First-principles data

## LaScPd2Ga2 (space group P-3m1)
r2SCAN meta-GGA results
shear modulus: 17.9 GPa
Young's modulus: 50.4 GPa
Poisson ratio: 0.41
density: 7.40 g/cm³
hydrostatic bulk modulus: 89.0 GPa
universal anisotropy index: 7.4

## K3PaPu2S6 (space group C2/m)
r2SCAN+rVV10 results
net moment: 1.00 μB per atom